Calculated properties

- gas-phase protolysis Ru(C2H5)Cp(CO)2 + PH3 → Ru(PH2)Cp(CO)2 + C2H6: ωB97X-D3(BJ) Ru-P distance (new bond, first product) 2.39 Å, first-product Mayer bond order for the newly created Ru–P bond 0.95, Hirshfeld charge q(Ru) in the first product 0.28 e, newly formed H–C bond distance in product 2 1.10 Å, Mayer bond order between the newly bonded H and C atoms in the second product 0.98